Simulation summary

Calculations on Br4 K1 O1 Ta1 [C2, monoclinic] with HSE06 yield a calculated band gap of 3.3 eV. Calculations on HgTeSe2 [P42/ncm] with r2SCAN+rVV10 yield a magnetic moment of 0.0 μB per atom. With r2SCAN, with independent particles, we obtain for Cd1 Pb3 Y2 [Cmmm, orthorhombic] a film's extinction coefficient k at 248 nm of 2.47 and a film's refractive index n at 248 nm of 1.46. With a calculation of effective masses (r2SCAN on HSE06's structure, without spin-orbit coupling), we obtain for CdGaAlSe4 [I-4] a density-of-states mass of the electrons of 0.19 mₑ, a density-of-states mass of the holes of 3.77 mₑ, a mean hole mass of 1.35 mₑ, an electrons' least distance to the next band, among the states near their edge of 1.43 eV, an electron mass in the lightest direction of 0.17 mₑ and an electron mass in the heaviest direction of 0.27 mₑ.